Computed values

Q: What does r2SCAN meta-GGA give for KSnSb (P6₃mc)?
A: The formation energy per atom is -0.44 eV per atom.

Task: estimate the HSE06 hybrid DFT result for Ca₅TeS₄ (I4/mmm).
Answer: theoretical band gap Eg 2.64 eV

Q: What does derived from HSE06 under pressure (with r²SCAN's cells and pressures) give for Ca₂NdNbO₆ (Pc) (remark: 4f levels left out)?
A: The decrease in the difference between the HSE06 minimum direct and fundamental gaps for a 1% volume expansion is -3.4 meV.

Task: estimate the DFT (PBEsol) result for Ti₄NbCo₅ (P4/mmm) (remark: the magnetic order is undecided).
Answer: highest magnetic moment on any atom 0.82 Bohr magnetons, Js 0.00 T, abs(P(EF)) 0.00 % and energy of the lowest non-ferromagnetic order relative to the ferromagnetic state -2 meV per magnetic atom